Q: What does r2SCAN on HSE06 geometries give for Fe on Ga's site next to N on O's site in beta-Ga2O3 in C2/m (charge +1, spin 5/2, on the Ga site with 6 O at a mean 2.00 Å and the O site with 3 Ga at a mean 1.87 Å, about Cs symmetry, nucleus: Fe with 5 O at 1.94 to 2.13 Å and 1 N at 2.09 Å, part of the defect and with the most spin) (remark: transition-metal guests' couplings missed their lab check; the orbital term is left out, and may be large)?
A: The isotropic ⁵⁷Fe hyperfine coupling a is -16.1 MHz and the axial ⁵⁷Fe hyperfine coupling b (A∥ = a + 2b) is -0.33 MHz.